Calculated properties

crystal	space group	system	functional	remark	result	measured
B6P	R-3m	(0001) surface, 7.9 Å film	optB88-vdW	-	ionization potential 5.65 eV	-
Zr4CN3	P4/mmm	neutral Zr vacancy (site 2 of 3), under +2.4% of biaxial strain in the (001) plane, 32-atom cell	DFT (PBE)	-	density of states within about 0.4 eV of the Fermi level 0.261 states/eV per atom	-
In2GaAlO6	R3	-	DFT (PBE)	-	lattice constant a 5.265 Å; lattice constant c 13.80 Å; density 6.353 g/cm³; mean distance to the nearest neighbour 1.976 Å; mean distance from In to its 6 nearest neighbours 2.209 Å	-
Pt2Si3(0001) surface	P6_3/mmc	18.2 Å thick film	revPBE+SOC	-	work function 4.18 eV	-
SnGeSi3	R3m	Al dopant on a Si site (site 2 of 6), sublattice concentration 1/18	DFT (PBEsol)	doubtful: it relaxed to a cell whose proportions differ from the given one's by over 8%	substitution energy 0.26 eV	-
niobium(IV) selenide	-	neutral vacancy on the Nb sublattice in a sheet, cell size N_atoms = 36	DFT (PBE)	-	density of states within about 0.4 eV of the Fermi level 0.482 states/eV per atom	-
KCrS2	R-3m	Na substituting for K, 1 in 7	vdW-DF-cx	-	net spin moment of the cell 21 μB; largest spin moment on one atom 3.105 μB	-
rhombohedral LaGaO3	R-3c	(11-20) surface, 8.4 Å film	PET-OMat-S (machine-learned potential)	-	surface energy 0.85 J/m2	-
Hf3Ti2N5	R-3m	Zr dopant on a Hf site (site 1 of 2), 16.7% Zr doping	DFT (PBE)	-	lattice constant a 3.152 Å; mean distance from the doped site to its 6 nearest neighbours 2.284 Å; change in volume per atom 0.303 %	-
NaLiTaNbO6	R3	-	revPBE	doubtful: it includes the strain energy of another functional's geometry	energy of mixing from NaLiNb2O6 and NaLiTa2O6 in the R3 structure 1.194 meV/atom	-
In5AlSb6	Pm	-	SevenNet-0 (machine-learned potential)	-	shear modulus (Hill average) 12.57 GPa; Young's modulus (Hill average) 34.04 GPa	-
TiCoNi2Si2(0 1 0) surface	Pmc2_1	6.8 Å thick film	DFT-LDA	-	calculated band gap 0.00 eV	-
HfTa2NbC4	C2/m	neutral Nb-on-Ta antisite, 32-atom cell, from the pure elements	vdW-DF	doubtful: it includes the strain energy of another functional's geometry	formation energy 0.17 eV	-
WMo2	P-3m1	-	DFT (PBEsol)	-	volume 15.5 Å³/atom	-
Pb2Cd3HgSe2Te4	Cm	-	DFT (PBEsol)	-	formation energy -0.33 eV/atom	-
PtPdSi2	Pmn21	(100) surface, 5.4 Å film	DFT (PBE)	-	density of states within about 0.4 eV of the Fermi level 0.437 states/eV per atom	-
Sc3AlN4	Pm-3m	neutral vacancy on the N sublattice (next to 6 Sc), 32-atom supercell, referenced to the pure elements	DFT (PBE)	doubtful: it includes the strain energy of another functional's geometry	formation energy 3.75 eV	-
gamma-MoC	P-6m2	(11-20) surface, 8.7 Å film	DFT (PBEsol)	-	work function 4.33 eV	MoC (phase not stated): work function 3.8 eV
B5NP4	Cm	neutral B vacancy (site 3 of 5), 30-atom cell	DFT (PBEsol)	-	calculated widest gap near the Fermi level 0.815 eV; calculated gap between filled and empty levels 0.000 eV	-
Na2LiCo3O6	C2/m	-	DFT (PBE)	-	lowest optical phonon at the zone centre (negative if imaginary) 122.1 cm⁻¹	-
In2SbCl	P-6m2	atomically thin sheet, 1-layer slab	DFT-LDA	-	calculated smallest direct gap 1.418 eV	-
HgI2-type zinc(II) chloride	-	atomically thin sheet, 3-layer stack	HSE06@PBE	-	ionization potential 8.76 eV	-
Y4O4TeSe	Cmmm	-	DFT (PBEsol)	doubtful: the cell and its end members may not have kept one structure	energy of mixing from Y2O2Te and Y2O2Se in the I4/mmm structure 5.821 meV/atom	-
RhCuF8	Imm2	-	r2SCAN+rVV10	-	largest spin moment on one atom 0.892 μB	-